Computed values

Q: What does RPBE//rev-vdW-DF2 give for the elementary step CH2C(O)CCHC* + O* → CHC(O)CCHC* + OH* on Ir(100) (remark: a lower path, on which other bonds change too, may exist)?
A: The activation energy relative to the separately adsorbed reactants is 0.96 eV.

Q: What does rev-vdW-DF2 give for the reaction Rh(acac)(cod)* + O* → Rh(acac)* + cyclo[CH(O)CH2CH2CHCHCH2CH2CH]* on Rh(211) (acac: acetylacetonate, cod: 1,5-cyclooctadiene) (remark: this method missed its lab check; the barrier may be far too high, as the path may not begin at the reactant's lowest pose; only an estimate, as no saddle converged)?
A: The activation energy relative to the separately adsorbed reactants is 1.97 eV.

Task: estimate the optB88-vdW//rev-vdW-DF2 result for the reaction Ru(EtCp)(dmpd)* + O* → Ru(dmpd)* + cyclo[C(CH2CH3)CHCH(O)CHCH]* on Ru(10-11) (dmpd: 2,4-dimethylpentadienyl) (remark: the same calculation in rev-vdW-DF2 missed its lab check; only an estimate, as no saddle converged).
Answer: activation energy relative to the separately adsorbed reactants 1.35 eV

Task: estimate the r2SCAN+rVV10//rev-vdW-DF2 result for the reaction Mo(CH2CHCH2)Cp(CO)2* + O* → Mo(CH2CHCH)Cp(CO)2* + OH* on Mo(110) precovered with 4.6 O per nm² (1.75 nm² cell) (remark: the same calculation in rev-vdW-DF2 missed its lab check on clean surfaces' barriers).
Answer: activation energy relative to the separately adsorbed reactants 1.63 eV